- 3C-SiC, Pt(Si): HSE nearest-neighbour Pt–C distance, charge state +2 1.99 Å, Pt off-site displacement, q = +2 0.01 Å, nearest-neighbour Pt–C distance, charge state +1 2.01 Å, Pt off-site displacement, q = +1 0.01 Å, nearest-neighbour Pt–C distance, charge state 0 2.03 Å, Pt off-site displacement, q = 0 0.00 Å